r2SCAN+rVV10 run on perovskite SrCeO3, stress-free, space group Pnma (remark: not checked against measurements) finished: normalized projection of the VBM onto O atoms = 0.71, normalized projection of the VBM onto Ce atoms = 0.27, Ce character of the CBM = 1
CCSD(T)//PBE0-D3(BJ) run on gas-phase reaction SbH2(OEt) → SbH + EtOH (remark: not checked against measurements; the products need a change of spin) finished: enthalpy of activation at 298 K (one step) = 190.6 kJ mol⁻¹
HSE06 hybrid DFT run on alpha-quartz SiO2, V_O-Mg_Si complex, charge +1, spin 1/2, about C1 symmetry, nucleus: Si with 4 O at 1.59 to 1.67 Å, 1.67 Å from the atom with the most spin (remark: HSE06, which gave the structure, may spread the hole too far; the isotropic part lacks core polarization) finished: ²⁹Si a_iso = 32.6 MHz, ²⁹Si anisotropic hyperfine parameter b (with A∥ = a + 2b) = -0.85 MHz
ωB97M-V//r2SCAN+rVV10 run on clean GaN(000-1)-2×2 with Ga adatoms, neutral Al atom on Ga's site, 1.05 nm² cell (remark: r2SCAN+rVV10 missed its lab check) finished: segregation energy from the sixth atomic layer to an adatom's place (negative if favourable) = 0.16 eV
HSE06-D3//r2SCAN+rVV10 run on CF3COOH on clean Cu2O(111), associative (non-dissociative) adsorption at 0.81 nm⁻² (remark: not checked against measurements; at best metastable, as a reacted form is lower in r2SCAN+rVV10) finished: electronic adsorption energy ΔE_ads, exothermic negative = -0.81 eV
HSE06 + Boltzmann transport with a constant mean free path run on Re2SbO6 in #15, relaxed using the r2SCAN functional, b the shortest axis and a the longest (remark: the same calculation in r2SCAN missed its lab check; so anisotropic that a polycrystal's value can lie far from the mean; numerically unsure, as it hardly conducts in one direction) finished: ordinary RH at 295 K (low-field limit, directional average, negative if electron-like) = -5.20 ×10⁻¹⁰ m³/C
LAK + Landauer transport run on the asymmetric 61.9° grain boundary (1 -5 5)/(-7 -1 1) (Σ17) in L12 Al3Li (remark: the same calculation in r2SCAN missed its lab check on pure metals' clean boundaries) finished: specific resistance = 0.919 fΩ m², average probability of electron reflection = 45.5 %, G/A (Landauer) = 0.4953 ×10¹⁵ S/m²
r2SCAN+rVV10//rev-vdW-DF2 run on Al–Cl scission reaction Al(C5H7O2)Cl2* → Al(C5H7O2)Cl* + Cl* (C5H7O2 = acac) on Al/Ir-terminated IrAl(110), acac: acetylacetonate (remark: this method puts whole depositions too far uphill) finished: reaction energy relative to isolated adsorbed species, without coadsorbate interactions = -0.26 eV
RPBE//rev-vdW-DF2 run on cyclopentadienyl (Cp) adlayer on Rh(111), surface cell area 1.57 nm² (remark: not checked against measurements) finished: E_f per adsorbate at 0.6 nm⁻² (average, referenced to CH4(g) and H2(g)) = 5.49 eV, E_f per adsorbate at 1.3 nm⁻² (average, referenced to CH4(g) and H2(g)) = 5.56 eV, E_f per adsorbate at 1.9 nm⁻² (average, referenced to CH4(g) and H2(g)) = 5.63 eV, E_f per adsorbate at 2.5 nm⁻² (average, referenced to CH4(g) and H2(g)) = 5.76 eV, E_f per adsorbate at 3.2 nm⁻² (average, referenced to CH4(g) and H2(g)) = 6.37 eV
DD-PBE0 on HSE06 geometries run on alpha-Al2O3, H_i-Si_Al complex, charge +1, spin 1/2, about C1 symmetry, nucleus: O with 1 Si at 1.84 Å, 3 Al at 1.91 to 2.01 Å and 1 H at 2.06 Å, 2.06 Å from the atom with the most spin (remark: this charge is never the stable one; the sign means little, as η is near 1) finished: CQ(¹⁷O) = 2.99 MHz
r2SCAN+rVV10 run on amorphous HfO2, reaction Hf-O + NH3 → Hf-NH2 + H-O of one molecule with one Hf-O bond, at one 2.25 Å bond picked as typical, with the attacked Hf bonded to 6 O, and the leaving O to 3 Hf at angles of 106° and 140° to the bond, in the product (remark: a learned potential made the glass; other bonds change too; the attacked bond doesn't fully break) finished: attacked-Hf Bader charge = 2.61 e, Bader charge on the leaving O atom = -1.32 e, atoms-in-molecules (AIM) net charge of the molecule's nitrogen = -1.47 e, partial charge (Bader) on the transferred H = 0.64 e
rev-vdW-DF2 run on surface reaction Mo(CH3C(CH2)(CH3)N)(ads) → Mo(ads) + CH3C(CH2)(CH3)N(ads) on Mo3Si(110) (Si termination) (remark: the saddle has no imaginary mode on a rigid slab; an earlier saddle may be higher) finished: molybdenum-carbon distance in the activated complex (bond being broken) = 3.67 Å, net Bader charge on the adsorbate in the activated complex = -1.65 e, ZPE difference between transition state and initial state = 0.02 eV